{"compound": "Zr2PtPd", "space_group": "Amm2", "method": "BEEF-vdW", "density of states within about 0.2 eV of the Fermi level [states/eV per atom]": 0.613, "mean Fermi velocity [10⁵ m/s]": 3.219}
{"compound": "MnIn", "space_group": "Pm-3m", "method": "optB88-vdW+SOC", "remark": "not the ground state", "density of states within about 0.2 eV of the Fermi level [states/eV per atom]": 0.927, "largest spin moment on one atom [μB]": 3.294, "largest orbital moment on one atom, in size [μB]": 0.034}
{"compound": "gamma'-MoC", "system": "P = 4 GPa", "method": "HSE06 hybrid DFT", "density of states within about 0.2 eV of the Fermi level [states/eV per atom]": 0.269}
{"compound": "V2Ir3Al", "space_group": "P4/mmm", "method": "HSE06 hybrid DFT", "density of states within about 0.2 eV of the Fermi level [states/eV per atom]": 0.578}
{"compound": "Zr2WSi6", "space_group": "C222", "method": "DFT (PBEsol)", "density of states within about 0.2 eV of the Fermi level [states/eV per atom]": 0.241, "shear modulus (Hill average) [GPa]": 125.8, "Young's modulus (Hill average) [GPa]": 301.5, "Poisson's ratio (Hill average)": 0.199, "longitudinal speed of sound in a polycrystal [km/s]": 7.158, "transverse speed of sound in a polycrystal [km/s]": 4.389}
{"compound": "CoB", "space_group": "Pnma", "system": "+1.6% biaxial strain in the (001) plane", "method": "r2SCAN meta-GGA", "density of states within about 0.2 eV of the Fermi level [states/eV per atom]": 0.239, "energy relative to the unstrained cell [meV/atom]": 6.265, "mean in-plane stress, positive in tension [GPa]": 7.891}
{"compound": "Pd2PtAl", "space_group": "P4/mmm", "method": "r2SCAN meta-GGA", "density of states within about 0.2 eV of the Fermi level [states/eV per atom]": 0.444, "mean Fermi velocity [10⁵ m/s]": 6.633, "shear modulus (Hill average) [GPa]": 63.50, "Young's modulus (Hill average) [GPa]": 172.2, "elastic constant C11 [GPa]": 283.2, "elastic constant C12 [GPa]": 134.8}
{"compound": "HfNi5", "space_group": "Cmmm", "system": "(100) plane strained biaxially by -1.5%", "method": "HISS", "density of states within about 0.2 eV of the Fermi level [states/eV per atom]": 0.299, "energy relative to the unstrained cell [meV/atom]": 4.848, "mean in-plane stress, positive in tension [GPa]": -4.522}
{"compound": "CoAgSn4", "space_group": "P4/mmm", "system": "lattice parameters set to CoCuSn4 values", "method": "HSE06 hybrid DFT", "density of states within about 0.2 eV of the Fermi level [states/eV per atom]": 0.320}
{"compound": "Ti2NbAl3", "space_group": "Cmmm", "method": "MS2", "density of states within about 0.2 eV of the Fermi level [states/eV per atom]": 0.640}
{"compound": "SrCaAu2Ga2", "space_group": "P-3m1", "method": "DFT-LDA", "density of states within about 0.2 eV of the Fermi level [states/eV per atom]": 0.564}
{"compound": "Ti3AuRh2", "space_group": "P4/mmm", "method": "PBEsol+SOC", "density of states within about 0.2 eV of the Fermi level [states/eV per atom]": 1.185, "largest spin moment on one atom [μB]": 0.331, "largest orbital moment on one atom, in size [μB]": 0.002}
{"compound": "SrMgPtGe2", "space_group": "I-4m2", "system": "(001) plane strained biaxially by +1.5%", "method": "WC", "density of states within about 0.2 eV of the Fermi level [states/eV per atom]": 0.365}
{"compound": "YPdAs", "space_group": "P63mc", "method": "mBEEF", "density of states within about 0.2 eV of the Fermi level [states/eV per atom]": 0.324}
{"compound": "TiNbVW", "space_group": "F-43m", "method": "optB88-vdW", "density of states within about 0.2 eV of the Fermi level [states/eV per atom]": 1.700, "mean Fermi velocity [10⁵ m/s]": 3.775}
{"compound": "MgHf3O4", "space_group": "Pm-3m", "method": "HISS", "density of states within about 0.2 eV of the Fermi level [states/eV per atom]": 0.453}